| Crystal | Space group | Functional | Result |
|---|---|---|---|
| monoclinic Ba2GaBiAs | P2_1/m | r2SCAN+rVV10 | ε′(633 nm) 7.3; absorptive part ε2 of the complex permittivity for 633 nm light 7.0 |
| KVP2S7 | C2 | DFT-r2SCAN | magnitude of the V quadrupole coupling constant 9.77 MHz; highest NQR transition frequency for V 2.09 MHz; electric field gradient Vzz at P 3.29 ×10²¹ V/m²; P-site field-gradient asymmetry parameter 0.34 |